{"compound": "AuP2", "space_group": "C2/c", "method": "DFT-r2SCAN", "electric field gradient Vzz at Au [×10²¹ V/m²]": 35.5, "quadrupole asymmetry parameter for gold": 0.16, "magnitude of the Au quadrupole coupling constant [MHz]": 469, "frequency of the uppermost Au NQR line [MHz]": 235}
{"compound": "Ca6MoO8", "space_group": "I4/mmm", "system": "Mo 3d, reference: molybdenum, in space group 229", "method": "DFT-r2SCAN", "binding energy below the valence band edge [eV]": 228.41, "XPS chemical shift [eV]": 0.51, "initial-state BE shift [eV]": 0.83, "BE shift due to core-hole screening [eV]": -0.31}
{"compound": "RbAuZrS3", "space_group": "P21/m", "method": "r2SCAN+rVV10", "magnitude of the Au quadrupole coupling constant [MHz]": 312, "frequency of the uppermost Au NQR line [MHz]": 157}
{"compound": "Tl2PbHgBr6", "space_group": "R3", "method": "r2SCAN+rVV10", "electric field gradient Vzz at Hg [×10²¹ V/m²]": 3.09, "quadrupole asymmetry parameter for mercury": 0.00, "magnitude of the Hg quadrupole coupling constant [MHz]": 28.9, "frequency of the uppermost Hg NQR line [MHz]": 14.4}
{"compound": "α-PbO2", "space_group": "Pbcn", "system": "electrons", "method": "HSE06 + SOC", "Seebeck coefficient at 900 K and a carrier concentration of 1e+18 cm⁻³ [uV/K]": -125, "Seebeck coefficient at 900 K and a carrier concentration of 1e+19 cm⁻³ [uV/K]": -121}
{"compound": "K2Zn2Si8O19", "space_group": "C2", "method": "DFT-r2SCAN", "K RMS displacement per axis at 0 K [Å]": 0.063, "Zn RMS displacement per axis at 0 K [Å]": 0.043, "Si RMS displacement per axis at 0 K [Å]": 0.043, "O RMS displacement per axis at 0 K [Å]": 0.063}
{"compound": "Sc2Ir2Zn", "space_group": "Immm", "system": "193Ir Mössbauer spectroscopy", "method": "DFT-r2SCAN", "electric quadrupole splitting at the iridium nucleus [mm/s]": -6.83, "electric field gradient Vzz at Ir [×10²¹ V/m²]": -41.1, "quadrupole asymmetry parameter for iridium": 0.70}
{"compound": "Mn2CrGeS6", "space_group": "R3", "method": "DFT-r2SCAN", "Mn RMS displacement per axis at 298 K [Å]": 0.085, "Cr RMS displacement per axis at 298 K [Å]": 0.080, "Ge RMS displacement per axis at 298 K [Å]": 0.099, "S RMS displacement per axis at 298 K [Å]": 0.088}